DFT results

1. orthorhombic Zn3Ir3Mg2 [Amm2, no. 38], Co incorporated on the Ir sublattice (Co_Ir) (site 2 of 2), 1 out of 9: vdW-DF density of states within about 0.4 eV of the Fermi level 0.553 states/eV per atom, spin polarisation near the Fermi level -20.31 %, net spin moment of the cell 1.186 μB, largest spin moment on one atom 1.243 μB
2. InNiO3 [R3c], (11-20) surface, 5.2 Å film: DFT-r2SCAN net moment 0.20 μB per atom
3. cubic AgFr2SbCl6 [Fm-3m, no. 225], neutral O in an interstitial position (O_i), 30 atoms per supercell: TM net spin moment of the cell 2 μB
4. orthorhombic Cu4Ni3CoMo2Nb6 [Fmm2, no. 42]: DFT-PBEsol energy of formation 0.08 eV per atom